{"formula": "Ga2GeMgN4", "sg": "I-42m", "xc": "DD-RSH-CAM with spin-orbit coupling", "calculated DD-RSH-CAM direct–fundamental gap difference E_g,dir − E_g [eV]": 0.00}
{"formula": "AlS", "sg": "P63/mmc", "xc": "optB86b-vdW", "D_calc [g/cc]": 2.24, "formation energy ΔE_cp relative to the most competing phases [meV atom⁻¹]": 28}
{"formula": "GeSc2Te4", "sg": "C2/m", "case": "temperature: 300", "xc": "HSE06", "phonon thermal conductivity in the direction of highest conductivity at 300 K from HSE06 Boltzmann transport calculations [W m-1 K-1]": 1.45, "mean lattice contribution to the thermal conductivity at 300 K with all elements monoisotopic (Boltzmann equation, HSE06) [W m-1 K-1]": 1.08, "four-phonon scattering rate normalized to the total rate for heat-carrying phonons at 300 K (BTE at the HSE06 level) [%]": 17.3, "Λ_50 at 300 K (phonon BTE, HSE06) [nm]": 11.7, "300 K lattice thermal conductivity (LTC) along a from the Peierls–Boltzmann equation using HSE06 [W m-1 K-1]": 0.77, "lattice thermal conductivity along the b axis at 300 K from the Boltzmann transport equation with HSE06 [W m-1 K-1]": 1.45}
{"formula": "Ga2MgN4Si", "sg": "I-42m", "xc": "Boltzmann equation in r²SCAN", "proportion of κ_L due to wave-like phonon tunnelling at 300 K (Boltzmann equation, r2SCAN) [%]": 0.16, "κ_ph anisotropy ratio (max/min, 300 K, r2SCAN-BTE)": 1.10, "minimum over directions of the lattice thermal conductivity κ_l at 300 K from r2SCAN Boltzmann transport [W m-1 K-1]": 80.92, "mean relative spectral width of the phonon modes at 300 K from Boltzmann transport theory at the r²SCAN level [%]": 0.37, "κ_l,avg at T = 300 K (r²SCAN) [W m-1 K-1]": 86.3}
{"formula": "AgO8Se2Zn", "sg": "C2/m", "xc": "derived from displacements and Berry phases for the dielectric response (r²SCAN)", "ω_min of the polar optical modes [cm^-1]": 97}
{"formula": "AsCd2P3Si2", "sg": "C2", "xc": "HSE06", "N_v*K* for holes (HSE06)": 1.1, "smallest eigenvalue of the HSE06 hole effective mass tensor [m_e]": 0.22, "largest eigenvalue of the HSE06 hole effective mass tensor [m_e]": 0.77, "minimum vertical separation between the two highest valence bands near the VBM (HSE06) [eV]": 0.21, "assured hole Fermi surface complexity factor (HSE06)": 1.0, "assured valence-band density of states effective mass at the HSE06 level [m_e]": 0.40}
{"formula": "magnesium zinc telluride Mg2ZnTe3", "sg": "Cc", "xc": "r²SCAN", "a-axis lattice thermal conductivity at 300 K (r2SCAN, phonon BTE) [W m-1 K-1]": 11.11, "BTE-calculated b-direction phonon thermal conductivity κ_ph at 300 K in r2SCAN [W m-1 K-1]": 10.25, "lattice thermal conductivity κ_L in the c direction at 300 K from the phonon BTE with the r2SCAN functional [W m-1 K-1]": 11.17, "Λ at κ_cum/κ_L = 0.5 (r2SCAN phonon BTE, 300 K) [nm]": 265.7, "κ_L (avg., isotopically pure, 300 K, r2SCAN-BTE) [W m-1 K-1]": 11.08, "four-phonon contribution to the total scattering rate of heat-carrying phonons at 300 K (BTE, r2SCAN) [%]": 16.3}
{"formula": "cesium zinc gallium fluoride CsZnGaF6", "sg": "Imma", "case": "(121) surface plane", "xc": "r²SCAN", "γ_surf [J m-2]": 0.56}
{"formula": "TaRu2Zn", "sg": "Fm-3m", "xc": "r²SCAN", "cell volume per atom [Å^3/atom]": 14.5}
{"formula": "thortveitite-type indium disilicate", "case": "temperature: 300", "xc": "Boltzmann equation in the hybrid HSE06", "orientationally averaged κ_ph at T = 300 K from the BTE with HSE06 force constants [W m-1 K-1]": 8.94, "HSE06 Boltzmann-transport lattice thermal conductivity κ_l along the poorest-conducting direction at 300 K [W m-1 K-1]": 7.95, "lattice thermal conductivity anisotropy ratio κ_max/κ_min at 300 K (BTE, HSE06)": 1.33, "avg. phonon linewidth/frequency (300 K, BTE, HSE06) [%]": 1.65, "relative coherence contribution to the lattice thermal conductivity at 300 K (BTE, HSE06) [%]": 2.93}
{"formula": "hafnium iridium antimonide Hf6IrSb2", "sg": "P-62m", "xc": "r²SCAN", "E_f [eV atom⁻¹]": -0.67}
{"formula": "intermetallic Dy3Mg8", "sg": "R-3m", "xc": "Meep, on r²SCAN", "wire-grid polarizer extinction ratio at 193 nm [dB]": 3.0, "wire-grid polarizer transmittance at 193 nm [%]": 25}
{"formula": "intermetallic GdCo2In", "sg": "Pmma", "xc": "r²SCAN", "E_f [eV atom⁻¹]": -0.27}
{"formula": "Lu2(CN2)3", "sg": "R-3c", "xc": "r²SCAN, from the elastic constants", "v_L (polycrystal) [km s⁻¹]": 5.08, "S-wave velocity V_S of the polycrystalline aggregate [km s⁻¹]": 2.39, "Θ_D (elastic) [K]": 297}
{"formula": "calcium molybdenum oxide Ca3MoO6", "sg": "R-3", "xc": "r²SCAN", "G [GPa]": 52, "Young's modulus E [GPa]": 135}
{"formula": "Ge2Hf2Sb2Zr3", "sg": "Cmcm", "xc": "r²SCAN+rVV10", "bulk modulus [GPa]": 131}
{"formula": "CuCo4Se8", "sg": "F-43m", "case": "(100) surface, no spin", "xc": "r²SCAN", "WF [eV]": 5.48}
{"formula": "BaCClNS", "sg": "P21/m", "xc": "r²SCANh", "ion-clamped dielectric constant": 3.16, "lowest optical phonon frequency at Γ [cm^-1]": 61, "highest zone-centre phonon wavenumber with the longitudinal-optical (LO) correction [cm^-1]": 2184}
{"formula": "Al2COTi4", "sg": "P-3m1", "xc": "r²SCAN", "E_f [eV atom⁻¹]": -1.18}
{"formula": "intermetallic Cu3In", "sg": "P63/mmc", "xc": "r²SCAN, from the Fermi surface", "average Drude plasma frequency [eV]": 8.10}
{"formula": "sodium copper iron oxide Na4Cu3FeO8", "sg": "P2/m", "xc": "r²SCANh", "calculated band-gap energy [eV]": 0.64}
{"formula": "copper magnesium gallium selenide CuMg2GaSe4", "sg": "I-42m", "xc": "DD-RSH-CAM with spin-orbit coupling", "calculated band-gap energy [eV]": 2.96}
{"formula": "zirconium nitride Zr4N5", "sg": "C2/m", "xc": "r²SCAN, harmonic", "lowest zone-centre optical mode frequency calculated with r2SCAN (negative if imaginary) [cm^-1]": 126, "frequency of the top phonon branch at Γ at the r2SCAN level, ignoring LO-TO splitting [cm^-1]": 716, "ω_min at cell-doubling q-points (r2SCAN, negative if imaginary) [cm^-1]": 79, "frequency of the most unstable phonon mode from r2SCAN (negative, or 0 if all modes are stable) [cm^-1]": 0, "maximum phonon energy ħω_max (r²SCAN) [cm^-1]": 720, "phonon DOS centroid (r2SCAN) [cm^-1]": 357}
{"formula": "magnesium cadmium sulfide MgCd2S3", "sg": "Cmc21", "xc": "r²SCAN", "largest eigenvalue of κ_lat (r2SCAN, phonon BTE, T = 300 K) [W m-1 K-1]": 7.42}
{"formula": "lanthanum tin oxide La2SnO5", "sg": "Pnma", "xc": "r²SCAN", "cell volume per atom [Å^3/atom]": 15.5}
{"formula": "Mg2HgSe3", "sg": "Cmc21", "xc": "HSEsol", "calculated band-gap energy [eV]": 2.28}
{"formula": "DyNO4", "sg": "Aem2", "xc": "r²SCANh", "E_f [eV atom⁻¹]": -1.81}
{"formula": "intermetallic MnFe5Al6", "sg": "P4/mmm", "xc": "r²SCAN", "bulk modulus [GPa]": 133}
{"formula": "zirconium palladium antimonide Zr2PdSb3", "sg": "P-4m2", "xc": "r²SCAN+rVV10", "G [GPa]": 40, "Young's modulus E [GPa]": 107}
{"formula": "type-I clathrate Au3Ba4Si20", "xc": "r²SCAN, quasi-harmonic to first order", "r²SCAN orientation-averaged coefficient of linear thermal expansion at 300 K [10⁻⁶/K]": 8.88, "mean α_L (r²SCAN, 300–1000 K) [10⁻⁶/K]": 9.8, "Grüneisen γ (300 K, r²SCAN)": 1.29, "constant-volume thermal pressure coefficient at 300 K from the r2SCAN functional [MPa/K]": 2.22}
{"formula": "hexagonal Bi2Ge2Te5", "sg": "P-3m1", "case": "gap: HSE06, wavelength: 193, thickness: 500", "xc": "r²SCAN+D4 with independent particles and HSE06's gap, where absorption reaches 1 per μm", "remark": "by direct transitions alone, 0.09 eV above the indirect gap", "optical absorption edge taken at α = 1 μm⁻¹ [eV]": 1.12}
{"formula": "zinc titanium niobium oxide ZnTiNb2O8", "sg": "C2/c", "xc": "r²SCAN", "cell volume per atom [Å^3/atom]": 11.0}